formula  space group  functional  result
InMn4Ti5  P4/mmm, no. 123  r2SCAN  mean Bader effective charge Q_B of Ti 1.09 e; mean Bader effective charge Q_B of Mn -1.16 e; mean Bader effective charge Q_B of In -0.80 e
Sn2Ba3P4  P21/c, no. 14  r2SCAN+rVV10  mean Bader effective charge Q_B of Ba 1.37 e; mean Bader effective charge Q_B of Sn 0.66 e; mean Bader effective charge Q_B of P -1.36 e
BaNi2Ga2  P21/c  r2SCAN  mean Bader effective charge Q_B of Ba 1.25 e; mean Bader effective charge Q_B of Ni -0.51 e; mean Bader effective charge Q_B of Ga -0.12 e
La2NiPdP2  P-6m2  r2SCAN  mean Bader effective charge Q_B of La 1.61 e; mean Bader effective charge Q_B of Ni -0.31 e; mean Bader effective charge Q_B of Pd -0.61 e; mean Bader effective charge Q_B of P -1.15 e